Computed values

- RhPd2Al2 (Cmmm): r2SCAN meta-GGA permittivity at 633 nm (ε1) -4.5, permittivity at 633 nm (ε2) 14
- LiFeSi2O6 (P21/c): r2SCAN+U shifted to the HSE06 gap onset of direct absorption at 1 per μm 4.13 eV, theoretical onset above band gap 0.07 eV, onset of direct absorption at 10 per μm 4.59 eV, direct absorption at 589 nm 0.00 per μm, efficiency of an ideal solar cell 0.5 μm thick by direct absorption 0.0 %